Calculated properties

Task: estimate the detailed balance with unit sticking on rev-vdW-DF2 result for Al(CH3CH(CH2)CH3)I2 adsorbed on Al-terminated θ-CuAl2(001) (remark: this method missed its lab check on binding energies).
Answer: log10 k_des(200 °C) in s⁻¹ -3.5, log10 k_des(300 °C) in s⁻¹ 0.2 and log10 k_des(400 °C) in s⁻¹ 2.8

Q: What does optB86b-vdW give for a 5-layer stack of GaS in AbbA BccB CaaC AbbA BccB stacking (registry given bottom first, anions in caps) (remark: not checked against measurements)?
A: The valence band edge Ev relative to the vacuum above the top surface is -5.873 eV and the conduction band edge with respect to the vacuum level above the slab is -4.150 eV.

Task: estimate the ωB97M-V//ωB97X-D3(BJ) result for the gas-phase dissociative ionization e⁻ + Sb(OMe)3 → Sb(OMe)2 + OCH3⁺ (rearranged) + 2 e⁻ (remark: not checked against measurements).
Answer: thermodynamic threshold energy at 0 K 10.36 eV

Task: estimate the RPBE result for the (110) bcc Mo/(111) fcc Cu junction incorporating 2.6 interfacial O atoms per nm² of contact area (bottom-to-top order, 11:14 surface-cell match, maximum strain 1.7%, 4° twist between close-packed rows of successive crystals) (remark: the same calculation in r2SCAN missed its lab check; an idealized interface; the parted faces rebuild).
Answer: W_sep,min 2.07 J m⁻²

Task: estimate the ωB97M-V//r2SCAN+rVV10 result for the reaction AsH3(g) + H* → AsH2* + H2(g) (exchange with a surface group; the two bonds swap partners) at a surface Ge atom next to Ge on H-covered Si(001)-2×1 (2.36 nm² cell) (remark: not checked against measurements).
Answer: energy barrier measured from the adsorbed state 2.36 eV, energy of the transition state above the separated reactants 2.12 eV, energy barrier of the reverse surface reaction, from adsorbed products 2.63 eV and overall activation energy, largest rise from any state to a later one, with desorption included 2.36 eV

Q: What does r2SCAN+rVV10//rev-vdW-DF2 give for the reaction Mo(CH2CHCH2)Cp(CO)2* → Mo(CH2CHCH2)Cp(CO)* + CO* on Mo(110) precovered with 11.4 H per nm² (1.75 nm² of surface per periodic cell) (remark: the same calculation in rev-vdW-DF2 missed its lab check on clean surfaces' barriers; an adsorbed state may be short-lived; no saddle, as the path falls straight to the products)?
A: The proposed-path barrier height above the adsorbed initial state is 0.25 eV.

Task: estimate the r2SCAN + T-matrix and Boltzmann transport result for Ge on Be's site in wurtzite BeO in P63mc (neutral, 1e20 defects/cm³, averaged over directions) (remark: this method missed its lab check).
Answer: phonon thermal conductivity at room temperature with the defect's mass mismatch but unchanged force constants 190 W m-1 K-1 and lattice thermal conductivity at room temperature with defect scattering from force-constant changes only 134 W m-1 K-1

Q: What does ωB97M-V//ωB97X-D3(BJ) give for the breakup of the free negative ion PFCl⁻ into PF and Cl⁻ fragments (remark: not checked against measurements)?
A: The energy change on dissociation at 0 K is 1.23 eV.

Q: What does ωB97M-V//r2SCAN+rVV10 give for the reaction Y* + 3 F* + 2 CH4(g) → Y vacancy + YF(CH3)2(g) + 2 HF(g) at a top Y atom (originally bonded to 8 F) on (010)-oriented YF3 surface (simulation cell with a 1.66 nm² cross-section parallel to the surface) (remark: r2SCAN+rVV10 missed its lab check on which materials etch)?
A: The overall reaction energy, normalized per atom removed is 12.08 eV.

Task: estimate the HSE06 on r2SCAN geometries result for an O atom (neighbours Ga at 1.86 Å (which has 3 O), Ga at 1.96 Å (4 O), In at 2.17 Å (6 O), Zn at 2.34 Å (5 O); 3.02 Å from the defect) at an O vacancy (charge +1; the missing O was bonded to 1 In, 2 Ga and 1 Zn; nearest metals Ga at 1.8 Å, Zn at 2.3 Å, Ga at 2.4 Å, In at 2.5 Å and Ga at 3.6 Å) in amorphous multicomponent oxide with In, Ga and Zn cations in a mole ratio of 1:2:1 (remark: a learned potential made the glass; this form is never the stable one in HSE06).
Answer: s-channel spin population in the atom's projector augmented-wave sphere 0.005 electrons and p component of the local spin magnetization in the PAW sphere 0.054 electrons

Q: What does r²SCAN give for Cl_i defect in amorphous In-Ga-Zn oxide, cation ratio In:Ga:Zn = 5:1:3 (mean across sites, EF at CBM, reservoir ½Cl2) (remark: a learned potential made the glass; not checked against measurements)?
A: The formation energy in charge state -1 is -0.48 eV.

Q: What does LC-ωPBE-D3(BJ)/SMD//B3LYP-D4 give for aqueous In-As scission with HF as the etching species (In(OH)2(H2O)-AsH2 cluster for InAs) (3 added explicit waters, c(etchant) = 1 mol/L, via initial addition of the new group to the metal) (remark: this method missed its lab check; the change with temperature is unreliable; the metal has fewer neighbors than in many solids, so may react far more easily than its film; the metal may hold too few waters; ωB97M-V's barriers on metals are below measured ones)?
A: The per-bond log10 TST rate (rate in s⁻¹) for 1 M etchant at T = 80 °C is 0.9.

Q: What does HISS + transition-state theory with r2SCAN prefactors give for H_i defect in amorphous In-Ga-Zn oxide, cation ratio In:Ga:Zn = 2:1:1 (independent structural model 4 with 171 atoms) (remark: a learned potential made the glass; the activation energy is too high, to judge by measurements)?
A: The log₁₀ Dq (cm² s⁻¹), q = +1, at 100 °C is -17.7, the log₁₀ Dq (cm² s⁻¹), q = +1, at 200 °C is -14.5, the log₁₀ Dq (cm² s⁻¹), q = +1, at 300 °C is -12.5 and the log₁₀ Dq (cm² s⁻¹), q = +1, at 400 °C is -11.0.

Q: What does PBE0-D3(BJ)//ωB97X-D3(BJ) give for gas-phase SnF⁺ production via e⁻ + SnF(NH2) → SnF⁺ + NH2 + 2e⁻ (remark: not checked against measurements)?
A: The thermodynamic threshold energy at 0 K is 10.54 eV.

Q: What does RPBE//r2SCAN+rVV10 give for the reaction H* + H* → H2(g) (recombinative desorption) at two neighbouring top atoms (Ga-H and Ga-H) on H-covered Al0.25Ga0.75N(0001) (H on three top atoms in four, 1.04 nm² cell) (remark: not checked against measurements; one random arrangement of the alloy)?
A: The overall reaction energy, products separated is 1.98 eV, the pre-desorption reaction energy (to adsorbed products) is 2.00 eV and the product desorption energy is -0.02 eV.

Task: estimate the PBE0-D3(BJ) result for the gas-phase reaction Nb(NMe2)5 + NH3 → Nb(NH2)(NMe2)4 + HNMe2 (remark: not checked against measurements).
Answer: reaction enthalpy ΔHr at T = 298 K -1.7 kJ mol⁻¹ and reaction entropy ΔSr (298 K, 1 bar) 42 J/(mol K)

Q: What does r2SCAN-D4//ωB97X-D3(BJ) give for gas-phase Mo(O2CH)2⁺ production via e⁻ + Mo(O2CH)3 → Mo(O2CH)2⁺ + O2CH + 2e⁻ (remark: not checked against measurements)?
A: The thermodynamic threshold energy at 0 K is 11.81 eV.

Task: estimate the rev-vdW-DF2 result for CF2O on Ir(111).
Answer: ΔE_ZPE upon adsorption 0 eV, q_Bader(ads) -0.66 e, work function change upon adsorption at one adsorbate per 1.03 nm² 0.34 eV and highest unscaled harmonic adsorbate frequency ω_max 1000 cm-1

Task: estimate the RPBE result for a single Ru adatom at a square-microfacet (A-type) step on Ru(0001) with Cu occupying every third site along its edge (remark: the same calculation in r2SCAN+rVV10 missed its lab check on metal adatoms; the added element's arrangement is assumed).
Answer: adatom binding energy at the foot of the step, relative to the free atom (negative if bound) -5.704 eV

Task: estimate the r²SCAN result for layered hexagonal (held flat) GaN with Sc on 66.7% of the cation sites (stress-free, one quasi-random Sc32Ga16N48 cell) (remark: not checked against measurements).
Answer: energy relative to the wurtzite phase 12.9 meV per formula unit

Q: What does harmonic transition-state theory on r2SCAN+rVV10//rev-vdW-DF2 give for the formation of CCCC* and C* from CCCCC* on the Si-terminated (011) facet of RhSi in the MnP structure (axis convention b < a < c) (remark: the same calculation in rev-vdW-DF2 missed its lab check on barriers)?
A: The 200 °C forward rate constant, log10(k/s⁻¹) is -8.6, the 300 °C forward rate constant, log10(k/s⁻¹) is -4.8, the 400 °C forward rate constant, log10(k/s⁻¹) is -2.0 and the common logarithm of the rate constant of the back reaction in s⁻¹ per site, at 300 °C and unit coverages is 2.5.

Task: estimate the r2SCAN+rVV10 result for wurtzite GaN containing 33.3 at.% yttrium relative to total cations ((0001) film with εxx = εyy = -2% in the film plane, one Ga32Y16N48 SQS supercell, all dipoles reversed together via the layered hexagonal structure).
Answer: volume per cation at the transition state 26.74 Å3, c/a (TS) 1.673 and computed electronic band gap (at the transition state) 1.8 eV

Q: What does PBEsol on rescaled r2SCAN geometries give for tetragonal MoSi2 in No. 139 (remark: not checked against measurements)?
A: The bulk Sharvin conductance per unit area in the [100] direction at room temperature is 0.118 ×10¹⁵ S/m².

Task: estimate the a collision-limit estimate on r2SCAN-D4//PBE0-D3(BJ) result for the gas-phase reaction WF(OH)5 → WF(OH)4 + OH (remark: not checked against measurements).
Answer: upper-limit estimate of log10(k∞ / s⁻¹) at T = 200 °C -21.7, upper-limit estimate of log10(k∞ / s⁻¹) at T = 300 °C -14.9 and upper-limit estimate of log10(k∞ / s⁻¹) at T = 400 °C -10.1